DFT results

* indium niobium oxide (InNbO4) (space group No. 119): PBEsol min. optical phonon freq. at Γ (imag. as negative) 73.88 1/cm, directionally averaged lattice thermal conductivity κL at 300 K 4.025 W/m·K, κL perpendicular to c at 300 K 5.313 W/m·K, lattice thermal conductivity parallel to c (300 K) 1.450 W/m·K, isotopically pure lattice thermal conductivity κ_pure at 300 K, averaged over x, y and z 4.026 W/m·K
* Ca3Sn2PbSe6 (space group C2/m): PBEsol aggregate shear-wave velocity VS 2.329 km s⁻¹, elastic Debye temperature θD 259.4 K
* rubidium lithium aluminum hydride (Rb2LiAlH6) (space group No. 164): WC calculated energy gap 2.36 eV
* Sr6Bi3IBr2 (space group No. 12), +4.5% biaxial strain in the (001) plane, other dimensions held: MACE-MPA-0 (machine-learned potential) min. optical phonon freq. at Γ (imag. as negative) -26.70 1/cm